First-principles data

Calculations on Eu2O2(CO3) (C2) with r2SCAN yield a ΔH_f of -2.60 eV per atom.

Calculations on Pb9Te10 (R-3m) with r2SCAN yield a ΔH_f of -0.42 eV per atom.

Calculations on tetragonal MgKP (P4/nmm, no. 129) with r²SCAN+rVV10 yield a ΔH_f of -0.82 eV per atom.

With r2SCAN, we obtain for ScMg3 (P4/nmm) a ΔH_f of -0.02 eV per atom.

With r2SCAN, we obtain for rhombohedral Hf₇N₈ (R3̄m, no. 166) a ΔH_f of -1.82 eV per atom.

Calculations on cubic PaTl₃Se₄ (I4̄3m, no. 217) with r²SCAN+rVV10 yield a ΔH_f of -0.74 eV per atom.

With r²SCAN+rVV10, we obtain for tetragonal B₂AsP (I4̄2d, no. 122) a ΔH_f of -0.30 eV per atom.

With r2SCAN, we obtain for orthorhombic SnCoHo (Pnma, no. 62) a ΔH_f of -0.51 eV per atom.

Calculations on hexagonal SnRe₄₇ (P6̄2m, no. 189) with PBEsol yield a ΔH_f of 0.03 eV per atom.

With r²SCAN+rVV10, we obtain for orthorhombic IrTh₂N₃ (Immm, no. 71) (treated as non-magnetic) a ΔH_f of -1.45 eV per atom.

With PBEsol, we obtain for monoclinic Mo₂SbS₂ (P2₁/m, no. 11) a ΔH_f of -0.62 eV per atom.

Calculations on rhombohedral BaZnC₂O₆ (R3̄, no. 148) with r2SCAN yield a ΔH_f of -1.99 eV per atom.

With r²SCAN+rVV10, we obtain for monoclinic ThSr₂C₆ (P2₁/c, no. 14) a ΔH_f of -0.22 eV per atom.

With r²SCAN+rVV10, we obtain for Be2PoTe (I-42d) a ΔH_f of -0.29 eV per atom.

Calculations on fcc RuH with r²SCAN+rVV10 yield a ΔH_f of 0.13 eV per atom.

Calculations on orthorhombic GdSCl (Pmmn, no. 59) with r²SCAN+rVV10 yield a ΔH_f of -2.49 eV per atom.

Calculations on orthorhombic NiP₂ (Pnnm, no. 58) (treated as non-magnetic) with r2SCAN yield a ΔH_f of -0.44 eV per atom. Experiment gives NiP2 (C2/c) a formation enthalpy of -129.3 kJ/mol (298 K, relative to white phosphorus).

Calculations on LuIrGe2 (Immm) with r2SCAN yield a ΔH_f of -0.80 eV per atom.

With r2SCAN, we obtain for orthorhombic PtLu₂ (Pnma, no. 62) a ΔH_f of -1.05 eV per atom.

With r2SCAN, we obtain for hexagonal AlScMg₂O₅ (P6₃/mmc, no. 194) a ΔH_f of -3.27 eV per atom.

Calculations on monoclinic Zr₃K₂Se₆ (C2/m, no. 12) (treated as non-magnetic) with PBE yield a ΔH_f of -1.41 eV per atom.

Calculations on orthorhombic NiNb₃Si₃ (Immm, no. 71) with r2SCAN yield a ΔH_f of -0.69 eV per atom.

Calculations on tetragonal ordered Ba₀.₂Ca₀.₈Te (I4/m, no. 87) with r²SCAN+rVV10 yield a ΔH_f of -1.93 eV per atom.

Calculations on hexagonal LaHTe (P6₃/mmc, no. 194) with r²SCAN+rVV10 yield a ΔH_f of -1.49 eV per atom.

Calculations on monoclinic Zr₁₁Te₈ (C2/m, no. 12) with r²SCAN+rVV10 yield a ΔH_f of -0.89 eV per atom.

Calculations on cubic Pd₃MgB (Pm3̄m, no. 221) with r2SCAN yield a ΔH_f of -0.45 eV per atom.

Calculations on rhombohedral Sn₄Pb₅Te₁₀ (R3̄m, no. 166) with r2SCAN yield a ΔH_f of -0.36 eV per atom.

With r²SCAN+rVV10, we obtain for cubic ordered AgI₀.₂₅Br₀.₇₅ (Pm3̄m, no. 221) a ΔH_f of -0.39 eV per atom.

With r²SCAN+rVV10, we obtain for Nb2SeS3 (Pm) a ΔH_f of -1.17 eV per atom.

Calculations on trigonal BiHgZr₂N (P3m1, no. 156) with r2SCAN yield a ΔH_f of -0.83 eV per atom.

Calculations on YCuTe2 (Pnma) with r2SCAN yield a ΔH_f of -1.05 eV per atom.

With r2SCAN, we obtain for cubic AlBe₄Ni (F4̄3m, no. 216) a ΔH_f of -0.31 eV per atom.